DFT results

dissociative (e,2e) ionization of gas-phase Co(CO)(NO)(N2) to NO⁺ and neutral Co(CO)(N2) / B2GP-PLYP-D3(BJ)//ωB97X-D3(BJ) (remark: not checked against measurements; the double hybrid and the other functionals disagree; spin-contaminated) / thermochemical threshold energy at 0 K: 9.95 eV
4H-SiC(000-1) slab whose top-layer C atoms are each capped with a single H, etch step (*Si)3CH + H2O(g) → (*Si)3C(OH) + H2(g) (H2O replacing H), in-plane cell area of 0.98 nm² / HSE06-D3(BJ)//r²SCAN+rVV10 (remark: on the hexagonally stacked one of this polytype's two terraces) / lowest unoccupied level of the slab (after the step, with any gaseous product gone, relative to vacuum): -1.25 eV
one Pb atom on free-standing pristine hexagonal bilayer SiO2 / r²SCAN+rVV10 (remark: this method missed its lab check) / binding energy (at its deepest site, against the free atom, positive if bound): 0.32 eV / energy relative to the free atom (at the transition state for passing through): 1.61 eV / energy relative to bulk Pb (at its deepest site): 2.78 eV / energy relative to bulk Pb (at the transition state for passing through): 4.71 eV
Cu adatom on bare TiN(111), Ti-terminated, without surface reaction / RPBE (remark: the same calculation in r2SCAN+rVV10 missed its lab check; the slab's magnetism may be an artefact) / binding energy against the free atom (positive if bound): 3.10 eV
a-Si3N4 with 4.3 NH2/nm² and 4.3 NH/nm², reaction Mo(CO)6 → Mo(CO)5* + CO at a full inhibitor layer of butanoic acid (bound by nPrCOOH + NH2* → C4H7O2* + NH3; 4.3 per nm²), cell footprint 1.16 nm², gas pressure set to 10 Pa / transition-state theory on optB88-vdW//r²SCAN+rVV10 (remark: not checked against measurements; its edge-sharing tetrahedra may be unusually reactive; one patch of a glass that a learned potential made; the slab has a lower form; with estimated vibrations) / log10 of the rate constant of the reaction from the adsorbed state in s⁻¹ (250 °C): -11.3
electron-attachment-induced cleavage of vapor-phase ReOBr into neutral ReBr and the atomic oxygen anion / PBE0-D3(BJ)//ωB97X-D3(BJ) (remark: not checked against measurements; includes a large, rough spin-orbit shift; a ground state's spin is unsure) / thermochemical threshold energy at 0 K: 5.18 eV
clean amorphous Al2O3 surface, reaction AlCl3* + PMe3(g) → AlCl3(PMe3)* at a top Al atom (originally bonded to 3 O), cell area 1.11 nm² / RPBE//r²SCAN+rVV10 (remark: not checked against measurements; a state may be metastable; one patch of a glass that a learned potential made) / reaction energy of the ligand's uptake: -0.44 eV
amorphous InGaZnO4, O atom (bonded to 2 Ga and 1 Zn; 2.94 Å from the defect) at an O vacancy (charge +2; the missing O was bonded to 2 Ga and 1 Zn; nearest metals Zn at 1.9 Å, Ga at 2.1 Å, Ga at 2.7 Å, In at 3.6 Å and Ga at 3.8 Å) / LAK on r²SCAN geometries (remark: such values missed their lab check; a learned potential made the glass; includes a lasting rearrangement of the glass) / quadrupole coupling C_Q of ¹⁷O: 4.51 MHz
the aqueous cleavage of the Si-O bond of Si(OH)F2-OSiH3 (a cluster model of SiO2) by F⁻, 1 further explicit water, etchant at 1 mol/L, associative path / LC-ωPBE-D3(BJ)/SMD//B3LYP-D4 (remark: this method missed its lab check; with so few waters the separated reactants lie too high, so the etchant seems too reactive) / Gibbs energy of the reactant complex relative to the separated reactants (25 °C): -20.2 kJ/mol / Gibbs energy of the first transition state relative to the separated reactants (Si-F forms, 25 °C): -1.7 kJ/mol / Gibbs energy of the intermediate relative to the separated reactants (adduct, 25 °C): -48.6 kJ/mol / Gibbs energy of the second transition state relative to the separated reactants (Si-O breaks and H transfer, 25 °C): 35.9 kJ/mol / Gibbs energy of the product complex relative to the separated reactants (25 °C): -39.0 kJ/mol
zinc blende GaN co-doped with 12.5% Mg and 12.5% Zr on the cation sites, relaxed lattice parameters and positions (zero stress), one Ga36Mg6Zr6N48 SQS, no configurational averaging / LDA (remark: not checked against measurements) / lattice constant a: 4.541 Å
the reaction Ru(Me-amd)2(CO)2* + H* → Ru(Me-amd)(CO)2* + HMe-amd* on Ru(10-11), HMe-amd: N,N'-dimethylacetamidine, Me-amd: N,N'-dimethylacetamidinate / harmonic transition-state theory on optB88-vdW//rev-vdW-DF2 (remark: the same calculation in rev-vdW-DF2 missed its lab check on barriers; the saddle is only one stage's, and another may be higher; DFT didn't follow the whole path) / log10 of the forward rate constant in s⁻¹ (200 °C, per site at unit coverages): -4.2 / log10 of the forward rate constant in s⁻¹ (300 °C, per site at unit coverages): -1.0 / log10 of the forward rate constant in s⁻¹ (400 °C, per site at unit coverages): 1.2 / log10 of the backward rate constant in s⁻¹ (300 °C, per site at unit coverages): -6.2
solid Cu(C8H14NO)2 (C8H14NO has SMILES CC([O-])=CC(C)=NC(C)C), molecular crystal, space group C2/c, 2 formula units per primitive cell / r²SCAN+rVV10//rev-vdW-DF2 (remark: the same calculation in rev-vdW-DF2 missed its lab check on differences between like compounds; melting and decomposition are ignored) / log10 of the vapor pressure in Pa (25 °C): -4.8 / log10 of the vapor pressure in Pa (100 °C): -0.4 / log10 of the vapor pressure in Pa (150 °C): 1.7 / log10 of the vapor pressure in Pa (200 °C): 3.3 / sublimation temperature at a vapor pressure of 1 Torr: 436 K
CH3CH2CH2C/RuSi(110) (CsCl-type, Ru/Si-terminated) / optB88-vdW//rev-vdW-DF2 (remark: the same calculation in rev-vdW-DF2 missed its lab check) / formation energy (against CH4(g) and H2(g)): 3.02 eV
Pt2Mo (space group Immm), monocrystalline with (001) top facet, current flow in the plane of that facet and normal to [100], zero surface specularity / PBEsol + a Boltzmann size-effect model (remark: not checked against measurements; its bulk resistivity comes from a calculation that missed its lab check; the lattice has imaginary phonons at 295 K in one or more functionals) / thin-film resistivity at 295 K (5 nm thick): 26.9 μΩ cm / thin-film resistivity at 295 K (10 nm thick): 22.2 μΩ cm / thin-film resistivity at 295 K (20 nm thick): 19.8 μΩ cm
ferroelectric lithium metaniobate, Ce_Li, under the most favourable growth conditions for the dopant, Δμ_Ce = -4.56 eV and Δμ_Li = -1.75 eV relative to the elemental phases / r²SCAN with HSE06 band edges (remark: not checked against measurements) / formation energy with Fermi level at valence band top (charge +3): -9.55 eV / formation energy with Fermi level at valence band top (charge +2): -6.38 eV / formation energy with Fermi level at valence band top (charge +1): -1.99 eV / formation energy with Fermi level at valence band top (charge 0): 2.91 eV / formation energy with Fermi level at valence band top (charge -2): 12.47 eV / formation energy with Fermi level in mid gap: -2.01 eV
amorphous In-Ga-Zn oxide (In:Ga:Zn = 3:1:2), O atom (bonded to 2 In and 1 Ga at 1.82 to 2.16 Å), defect-free, quenched sample 1 / r²SCAN (remark: such values missed their lab check; a learned potential made the glass) / quadrupole coupling C_Q of ¹⁷O: 4.33 MHz / field-gradient asymmetry η: 0.42